Calculated properties

r²SCAN+rVV10 run on aminated monoclinic HfO2(001), with 3.8 bridging NH2 and 3.8 bridging OH per nm², C atom (bonded to H and 2 C; one of 3 alike) of intact adsorbed pyridine, coverage 0.95 per nm² (remark: the surface is metastable, as it has a lower form) finished: bond length C-H = 1.08 Å, bond length C-C = 1.39 Å, height above the adsorbate-free surface's top heavy atom = 3.5 Å
r²SCAN+rVV10 run on amorphous SiO2 with a surface fluorine density of 4.1 nm⁻², C atom (bonded to 2 H and 2 C) of intact adsorbed (3-aminopropyl)triethoxysilane, surface concentration Γ = 0.69 nm⁻² (remark: one small patch, and a learned potential made the glass; the surface is metastable, as it has a lower form) finished: bond length C-H = 1.09 Å, shortest bond length C-C = 1.52 Å, longest bond length C-C = 1.54 Å, height above the adsorbate-free surface's top heavy atom = -1.7 Å
r²SCAN+rVV10 run on Pt(111)-(2×2)-O (θ = 1/4, fcc sites), C atom (in C9H15Pt; bonded to 3 H and Pt; 5.1 Å above the adsorbate-free surface's top heavy atom) of the adsorbed product of the step Pt(MeCp)Me3 → C9H15Pt* + H* (Pt(MeCp)Me3 dissociates at a C-H bond of the ring's methyl), surface concentration Γ = 0.94 nm⁻² (remark: the program warned about the relaxation's electronic state; the product may have lower forms) finished: bond length C-H = 1.09 Å, bond length C-Pt = 2.05 Å
r²SCAN+rVV10 run on OH- and H-passivated Ge(100)-2×1 (one of each per dimer, OH lining one side of the row and H the other), C atom (in C5H2F6O2; bonded to H and 2 C) of reacted hexafluoroacetylacetone (enol) (turned into C5H3F6O3 (with OH from the slab, on Ge)), surface concentration Γ = 0.78 nm⁻² (remark: other products may be lower) finished: bond length C-H = 1.08 Å, shortest bond length C-C = 1.33 Å, longest bond length C-C = 1.50 Å, height above the adsorbate-free surface's top heavy atom = 1.9 Å
r²SCAN+rVV10 run on bare cubic TaN(100), distorted, C atom (bonded to 2 H, C and Zn, and to Ta of the surface; one of 2 alike) of intact adsorbed ZnEt2, coverage 0.65 per nm² (remark: the thin slab distorts; the surface is metastable, as it has a lower form) finished: bond length C-H = 1.10 Å, bond length C-C = 1.53 Å, bond length C-Zn = 1.99 Å, bond length C-Ta (to the surface) = 2.81 Å, height above the adsorbate-free surface's top heavy atom = 2.1 Å
r²SCAN+rVV10 run on amorphous Si3N4 (F: 4.3 nm⁻², NH: 4.3 nm⁻²), C atom (in C2H3O2; bonded to 3 H and C) of reacted acetic acid (split into C2H3O2 (on Si) and H (on N)), surface concentration Γ = 0.86 nm⁻² (remark: one small patch, and a learned potential made the glass; the surface is metastable, as it has a lower form; other products may be lower) finished: bond length C-H = 1.09 Å, bond length C-C = 1.50 Å, height above the adsorbate-free surface's top heavy atom = 1.9 Å
r²SCAN+rVV10 run on bare 4H-SiC(11-20), C atom (bonded to 3 H and C) of intact adsorbed EtSH, coverage 0.93 per nm² (remark: at best metastable, as a reacted form is lower) finished: bond length C-H = 1.09 Å, bond length C-C = 1.51 Å, height above the adsorbate-free surface's top heavy atom = 3.3 Å
r²SCAN+rVV10 run on Si0.5Ge0.5(100)-2×1 with 1 ML of Cl (one on every dimer atom), C atom (in C4H10Al; bonded to 2 H, C and Al; one of 2 alike) of reacted AlEt3 (split into C4H10AlCl (with Cl from the slab, with no bond to the surface) and C2H5 (on Si)), surface concentration Γ = 0.82 nm⁻² (remark: one random arrangement of the alloy; other products may be lower) finished: bond length C-H = 1.10 Å, bond length C-C = 1.53 Å, bond length C-Al = 1.96 Å, height above the adsorbate-free surface's top heavy atom = 3.0 Å